First-principles data

H-transfer step from adsorbed CHCHCHCCHCO to the Ir(111) surface, CHCHCHCCHCO* → CCHCHCCHCO* + H* / optB88-vdW//rev-vdW-DF2 (remark: not checked against measurements) / ΔE of reaction with adsorbates at infinite separation: 0.05 eV
dissociation of adsorbed CH₃CH into adsorbed CH₃ and CH on the Si-terminated NbSi₂(101̄2) surface / RPBE//rev-vdW-DF2 (remark: not checked against measurements) / ΔE of reaction with adsorbates at infinite separation: -0.38 eV
the reaction CH3CCHC(C)O* → CH3CCHCC* + O* on Mo(321) / optB88-vdW//rev-vdW-DF2 (remark: not checked against measurements) / ΔE of reaction with adsorbates at infinite separation: -1.54 eV
the reaction Mo((CH3)3CN)2(NH2)* → Mo((CH3)3CNH)((CH3)3CN)(NH)* on Mo/N-terminated β-Mo2N(001) / r2SCAN+rVV10//rev-vdW-DF2 (remark: this method puts whole depositions too far uphill; the program warned about an electronic state) / ΔE of reaction with adsorbates at infinite separation: 0.26 eV
loss of one Cl atom from adsorbed SiCl₂F to the Ni/Si-terminated NiSi(111) surface, leaving SiClF* and Cl* / r2SCAN+rVV10//rev-vdW-DF2 (remark: not checked against measurements) / ΔE of reaction with adsorbates at infinite separation: -0.61 eV
reaction Ru(CH3C(CH2)CC(CH2)CH3)(EtCp)* → Ru(EtCp)* + CH3C(CH2)CC(CH2)CH3* on Ru(10-11) / RPBE//rev-vdW-DF2 (remark: this method puts whole depositions too far uphill) / ΔE of reaction with adsorbates at infinite separation: -1.15 eV
the reaction RhO(CH2CHCH2)* → Rh(CH2CHCH2)* + O* on Rh(111) / RPBE//rev-vdW-DF2 (remark: this method puts whole depositions too far uphill) / ΔE of reaction with adsorbates at infinite separation: -0.14 eV
oxygen atom transfer from the adsorbed CH(O)CHCHCHCH ring to the Ni(111) surface to leave adsorbed Cp / rev-vdW-DF2 (remark: not checked against measurements) / ΔE of reaction with adsorbates at infinite separation: -1.08 eV
the reaction Al(Me-amd)(C2H5)* → Al(C2H5)* + Me-amd* on Al/Sc-terminated Al3Sc(111), Me-amd: N,N'-dimethylacetamidinate / rev-vdW-DF2 (remark: this method puts whole depositions too far uphill) / ΔE of reaction with adsorbates at infinite separation: 0.02 eV
clean TiSi₂(001) with the C54 structure, reaction Hf(OiPr)4 → Hf(OiPr)3* + OiPr* (with further changes of bonds; Hf(OiPr)4 = tetraisopropoxohafnium), slab cell with a surface area of 1.57 nm² / r2SCAN+rVV10 (remark: not checked against measurements; other bonds change too; the slab has a lower form) / reaction energy from the separated reactants to the adsorbed products: -3.87 eV
reaction Cu(C2H5)* + H* → Cu* + C2H6* on Al-terminated θ-CuAl2(001) / RPBE//rev-vdW-DF2 (remark: this method puts whole depositions too far uphill; the surface itself rearranges) / ΔE of reaction with adsorbates at infinite separation: -0.43 eV
N(CH₃)₂ group transfer from adsorbed Al(N(CH₃)₂)F₂ to the Al-terminated Al₃Ta(110) surface leaving adsorbed AlF₂ / optB88-vdW//rev-vdW-DF2 (remark: this method puts whole depositions too far uphill) / ΔE of reaction with adsorbates at infinite separation: 0.77 eV
TiF₄(ad) + Al(N(CH₃)₂)3(ad) → TiF₃(ad) + Al(N(CH₃)₂)3F(ad) on Al₃Ti(110) (Al-terminated) / rev-vdW-DF2 (remark: this method puts whole depositions too far uphill) / ΔE of reaction with adsorbates at infinite separation: 0.83 eV
Si0.5Ge0.5(100)-(2×1), with one H on each dimer atom, reaction Si-H* + SiH3(NiPr2) → Si-SiH3* + HNiPr2 (ligand exchange on a hydrogen-ended surface), 1.22 nm² cell / r2SCAN+rVV10 (remark: not checked against measurements; one random arrangement of the alloy; the by-product is still bonded) / reaction energy from separated reactants to adsorbed products, before desorption: -0.03 eV / energy of desorption of the gaseous product: 0.00 eV
hydrogenated amorphous silicon carbide (SiC:H) with 42% H (modelled as Si40C44H60), reaction Si-H + H2 → Si-H + H2 of one molecule with one Si-H bond, at one 1.5 Å bond picked as typical, with the attacked Si bonded to 1 H and 3 C, and the leaving H to 1 Si / r2SCAN on r2SCAN+rVV10 geometries (remark: the same calculation in r2SCAN+rVV10 missed its lab check on reaction energies; the glass is a bond-switching model; an exchange, so it measures only a rearrangement of the glass) / reaction energy (relative to the gas-phase molecule and pristine glass, by-product in the gas phase, negative if exothermic): 0.00 eV
OH-terminated amorphous HfO₂ (6.7 OH nm⁻²), reaction MoO2Cl2 → MoO2Cl* + Cl* at a full inhibitor layer of 3-hexyne (bound by hexyne + H* → C6H11*; 2.5 per nm²), slab cell with a surface area of 1.19 nm² / r2SCAN+rVV10 (remark: not checked against measurements; one patch of a glass that a learned potential made) / reaction energy from the separated reactants to the adsorbed products: -0.87 eV
SiIN(C(CH₃)(NCH₃))(CH₃)* → SiN(C(CH₃)(NCH₃))(CH₃)* + I* on the Co/Si-terminated CoSi(100) surface / RPBE//rev-vdW-DF2 (remark: not checked against measurements; an adsorbate has partly split; close to its periodic image, so may depend on the cell's size) / ΔE of reaction with adsorbates at infinite separation: 0.37 eV
bare TiN(100), reaction [C4H9S]* + HfCl4 → Cl* + [C4H9S]HfCl3 at a full inhibitor layer of butanethiol (bound by BuSH → C4H9S* + ½ H2; 5.6 per nm²), 1.78 nm² cell / r2SCAN+rVV10 (remark: not checked against measurements; other bonds change too; the reference layer relaxed to a lower form) / overall reaction energy, separated reactants to separated products: 1.96 eV
amorphous Al2O3 with 7.2 OH per nm², reaction O-H* + MoO2Br2 → O-MoO2Br* + HBr at a full inhibitor layer of bis(dimethylamino)dimethylsilane (bound by SiMe2(NMe2)2 + H* → SiC4H12N* + C2H7N; 1.8 per nm²), 1.11 nm² cell / optB88-vdW//r2SCAN+rVV10 (remark: not checked against measurements; one patch of a glass that a learned potential made; the slab has a lower form) / overall reaction energy, separated reactants to separated products: -0.19 eV
O-covered W(110) (3.5 O atoms per nm² on the terrace), etch step *WO + *O → WO2(g) (the W is an adatom, and takes O from the terrace), A = 1.13 nm² per surface cell / r2SCAN+rVV10 (remark: not checked against measurements) / reaction energy with the separated products as the final state: 6.39 eV / reaction energy with the adsorbed products as the final state: 0.22 eV / ΔE_des of the gaseous product: 6.18 eV / reaction energy to the adsorbed product in its lowest form found: -0.49 eV / energy cost of releasing the gaseous product from its lowest adsorbed form found: 6.89 eV
amorphous SiO₂ with one OH group per six Si atoms (Si₃₆O₇₅H₆ model), reaction Si-OH + HCl → Si-Cl + H2O of one molecule with one Si-OH bond, scission of one typical 1.62 Å bond, first shell of attacked Si: 4 O, of departing O: 1 H + 1 Si, O-centered angle involving this bond 122° / r2SCAN on r2SCAN+rVV10 geometries (remark: the same calculation in r2SCAN+rVV10 missed its lab check on reaction energies; the glass is a bond-switching model) / reaction energy (relative to the gas-phase molecule and pristine glass, by-product in the gas phase, negative if exothermic): 0.43 eV
H-transfer step from adsorbed CHCHCHC to the Co(0001) surface, CHCHCHC* → CCHCHC* + H* / optB88-vdW//rev-vdW-DF2 (remark: not checked against measurements) / ΔE of reaction with adsorbates at infinite separation: -0.07 eV
a-Si:H with C_H = 10 at.% (simulation cell: H₁₂Si₁₀₈), reaction Si-Si + NH3 → Si-NH2 + H-Si of one molecule with one Si-Si bond, search over bonds of this kind, lowest result / PBE0-D3(BJ) on r2SCAN+rVV10 geometries (remark: the same calculation in r2SCAN+rVV10 missed its lab check on reaction energies; a learned potential made the glass; some cells of the glass have a lower form; the energy may include a settling of the glass) / E(product) − E(empty glass) − E(free molecule): -1.63 eV
α-cristobalite SiO2(101) with 4.9 OCH3 per nm², reaction OMe* + SiMe3(NMe2) → NMe2* + SiMe3(OMe) (SiMe3(NMe2) = (dimethylamino)trimethylsilane), 1.63 nm² cell / ωB97M-V//r2SCAN+rVV10 (remark: not checked against measurements) / reaction energy from the separated reactants to the adsorbed products: -0.48 eV / overall reaction energy, separated reactants to separated products: 0.01 eV / energy required to desorb the gaseous product: 0.49 eV